Simulation summary

[DFT (PBE)] YFeB2 (space group Pnma): volume = 11.6 Å³/atom
[PET-OMat-S (machine-learned potential)] CoBiS3 (space group No. 99), -2% uniaxial strain along [001] (remark: doubtful: it relaxed to a cell whose proportions differ from the given one's by over 8%): volume = 20.2 Å³/atom